An ordered monolayer of the thiol C11H25NS (R-SH → RS* + ½ H2, R = 11-aminoundecyl) on bare Pt(111) (3.75 molecules per nm², 1 per cell) was studied in optB88-vdW on rev-vdW-DF2 geometries (remark: this kind of calculation missed its lab check; such changes were mostly too negative; noisy by about 0.05 eV), where its ΔΦ equals -1.86 eV. Within r²SCAN+rVV10 on rev-vdW-DF2 geometries, an ordered monolayer of the carboxylic acid C11H5F17O2 (R-COOH → RCOO* + H*, R = 1H,1H,2H,2H-perfluorodecyl, H* on a surface anion) on bare tetragonal SrTiO3(001), SrO-ended (packing density 2.2 molecules/nm², 2 per supercell) (remark: this kind of calculation missed its lab check; such changes were mostly too negative) is found to have a work function shift ΔΦ on coating (vacuum-level step, excluding band bending) of 1.74 eV. An ordered monolayer of the carboxylic acid C9H18O2 (R-COOH → RCOO* + H*, R = octyl, H* on a surface anion) on pristine α-Al2O3(1-102) (packing density 2.74 molecules/nm², 2 per supercell) was studied in optB88-vdW on rev-vdW-DF2 geometries (remark: this kind of calculation missed its lab check; such changes were mostly too negative), where its work function shift ΔΦ on coating (vacuum-level step, excluding band bending) equals -0.99 eV. An ordered monolayer of the amine C18H39N (R-NH2 → RNH2*, R = octadecyl) on clean iridium (111) surface (packing density 4.49 molecules/nm², 2 per supercell) was studied in optB88-vdW on rev-vdW-DF2 geometries (remark: this kind of calculation missed its lab check; such changes were mostly too negative; noisy by about 0.05 eV), where its ΔΦ equals -3.43 eV. An ordered monolayer of the thiol C11H22S (R-SH → RS* + H*, R = undec-10-enyl, H* on a surface anion) on uncoated AlN(10-10) substrate (packing density 3.24 molecules/nm², 1 per supercell) was studied in BEEF-vdW on rev-vdW-DF2 geometries (remark: this kind of calculation missed its lab check; such changes were mostly too negative), where its work function shift ΔΦ on coating (vacuum-level step, excluding band bending) equals -0.55 eV. An ordered monolayer of C6H6O (R-OH → RO* + H*, R = phenyl, H* on a surface anion) on wurtzite ZnO, clean (10-10) surface (packing density 2.39 molecules/nm², 2 per supercell) was studied in BEEF-vdW on rev-vdW-DF2 geometries (remark: this kind of calculation missed its lab check; such changes were mostly too negative), where its work function shift ΔΦ on coating (vacuum-level step, excluding band bending) equals -0.51 eV.